DFT results

tetragonal Au4In3 (space group I4/mmm, tetragonal) / r2SCAN / CIELAB lightness L* 88 / CIELAB red-green coordinate a* 1 / CIELAB b* 0.00 / CIE 1976 a,b chroma 1
Ni2TaGa (space group Fm-3m) / r2SCAN / CIELAB lightness L* 74 / CIELAB red-green coordinate a* -6 / CIELAB b* 1 / CIE 1976 a,b chroma 6
tetragonal Ba2AgAl4Si3 (space group P-4m2, tetragonal) / r2SCAN / CIELAB lightness L* 78 / CIELAB red-green coordinate a* -1 / CIELAB b* 0.00 / CIE 1976 a,b chroma 1
orthorhombic BaCu2GaAl2 (space group Cmcm, orthorhombic) / r2SCAN / CIELAB lightness L* 81 / CIELAB red-green coordinate a* 1 / CIELAB b* 0.00 / CIE 1976 a,b chroma 1
orthorhombic Ir4Cu2B3 (space group Amm2, orthorhombic) / r2SCAN / CIELAB lightness L* 74 / CIELAB red-green coordinate a* -1 / CIELAB b* -2 / CIE 1976 a,b chroma 2
Hf7Co2As2 (space group Imm2) / r2SCAN / CIELAB lightness L* 75 / CIELAB red-green coordinate a* 0.00 / CIELAB b* 2 / CIE 1976 a,b chroma 2
Ti6BAs2 (space group P-62m) / r2SCAN / CIELAB lightness L* 77 / CIELAB red-green coordinate a* 5 / CIELAB b* 10 / CIE 1976 a,b chroma 11
Ca4YSe5 (space group I4/mmm) / r²SCAN+rVV10 / CIELAB lightness L* 40 / CIELAB red-green coordinate a* 0.00 / CIELAB b* -11 / CIE 1976 a,b chroma 11